Simulation summary

1. crystalline Hf3Ta on amorphous ZrO2 with 4.5 O/nm² between them: r2SCAN (remark: a learned potential made the glass; this method failed its lab check) effective work function 3.528 eV
2. film of Zn3Al on amorphous Al2O3: r2SCAN (remark: a learned potential made the glass; this method failed a lab check: effective work function on HfO₂) effective work function 3.732 eV